DFT results

RPBE//r2SCAN+rVV10 run on α-cristobalite SiO₂ (101) slab, Si-CH₃ coverage 4.9 nm⁻², etch step (*O)3Si(CH3) + HF(g) + NH3(g) → (*O)2SiF(CH3) + *OH + NH3(g) (HF breaking the Si-O back bond, with NH3 as the proton's relay), computational cell spanning 1.63 nm² in the surface plane (remark: not checked against measurements; a better way to the gas may need less) finished: E_des of the gaseous product = -0.46 eV